First-principles data

We ran MACE-MPA-0 (machine-learned potential) on the ZrNbSb(100) surface (space group Pnma) (3.7 Å film) and found that its surface energy γ is 1.72 J/m2.
When Pt₉ZnIn₂ (space group P4/mmm) is calculated with HSE12s, the density of states N(E) averaged over approximately EF ± 0.4 eV is 0.558 states/eV per atom.
When bulk Al2Te3 (hexagonal, P63mc) is measured, the band gap is 2.2 eV. When the Al₂Te₃(010) surface (space group Cc) (19.0 Å film) is calculated with sX-LDA, the calculated min. direct gap is 1.677 eV.
We ran r2SCAN on Ti₅V₈ (space group R3̄m) and found that its a-axis lattice constant is 4.850 Å and its lattice parameter c is 28.41 Å.
When a neutral vacancy on the Te sublattice in Y₂O₂Te (space group I4/mmm) (25-atom cell, from the pure elements) is calculated with r2SCAN, the E_form is 3.91 eV.
We ran rVV10 on a freestanding sheet of At (space group Cmce) (2 layers) and found that its IP is 5.67 eV.
We ran SG4 on a neutral As vacancy (site 1 of 3) in Ga4Al4PAs7 (space group R3) (32-atom cell, from the pure elements) (remark: doubtful: it includes the strain energy of another functional's geometry) and found that its E_form is 2.32 eV.
When TiZr₂Ga₂ (space group P4/mbm) is calculated with r2SCAN, the V/N is 19.0 Å³ per atom.
When a neutral N vacancy in Hf6N2O (space group P-31m) (27-atom cell, from the pure elements) is calculated with r2SCAN (remark: doubtful), the E_form is 3.47 eV.
We ran r2SCAN on CoAg₂Ni₆Cu₆ (space group Fmm2) and found that its magnetic moment per atom is 0.39 μ_B/atom.
When GaTaO₄ (space group Pbcn) is calculated with PBEsol, the E_f is -2.48 eV atom⁻¹.
We ran r2SCAN on a neutral Cd-on-Pb antisite in Zr5CdPb3 (space group P63/mcm) (36-atom cell) and found that its average outward movement of the atoms coordinating the defect site is -0.015 Å and its maximum host-atom displacement Δr_max is 0.108 Å.